Simulation summary

DFT-HSE06 predicts that InGa₃P₂Sb₂ (Cm) has a computed band gap of 0.93 eV. PBE+D3(BJ) predicts that CsCl-type cesium hydride(110) surface (film thickness 5.4 Å) has an ionization potential of 2.80 eV. DFT-PBEsol predicts that Al substituting for Si in WGeSi (C2/m) (1 out of 12) has a lattice constant a of 8.663 Å, a lattice constant b of 3.260 Å, a lattice constant c of 6.519 Å, a mean distance from the doped site to its 10 nearest neighbours of 2.683 Å and a change in volume per atom of 0.387 %. DFT-PBE predicts that ordered In₀.₆Ga₀.₄As(100) surface (I-4m2) (film thickness 4.3 Å) has a surface energy of 0.38 J/m². vdW-DF-cx predicts that Bi substituting for Se in TaWS₂Se₂ (P-6m2) (1 out of 8) (remark: doubtful: the cells may differ in a second way, such as a distortion that only some of them made, so their differences needn't come from the stated change) has a density of states within about 0.4 eV of the Fermi level of 0.459 states/eV per atom. DFT-PBE gives a neutral vacant Ga site in Cu₂GaAlO₄ (P2/m) (32-atom supercell, referenced to the pure elements) a formation energy of 5.51 eV. DFT (LDA) predicts that the (010) surface of BaZn2As2 (Pnma) (8.4 Å film) has a surface energy of 0.75 J/m². PBE+D3(BJ) gives Sb₂S₂BrI (Pmn2₁) a lowest optical phonon at the zone centre (negative if imaginary) of 31.05 cm⁻¹, a mean electronic relative permittivity of 9.908 and a long-wavelength refractive index (mean over directions) of 3.148. r2SCAN+D3(BJ) gives W₂Mo₃S₃Se₇ (Cm) a computed widest gap near the Fermi level of 1.033 eV and a computed gap between filled and empty levels of 1.033 eV. DFT-PBE predicts that a neutral vacant Te site (next to 1 Sn and 2 Zr) in a sheet of ZrSnTe₄ (36-atom supercell) (remark: doubtful) has a work function of 5.15 eV. WC predicts that titanium monosilicide(010) surface (Cmmm) (film thickness 6.3 Å) (remark: doubtful: it includes the strain energy of another functional's geometry) has a surface energy of 1.34 J/m². DFT-PBE gives Cu₃In₂AlO₆ (C2/m) a lowest optical phonon at the zone centre (negative if imaginary) of 70.46 cm⁻¹.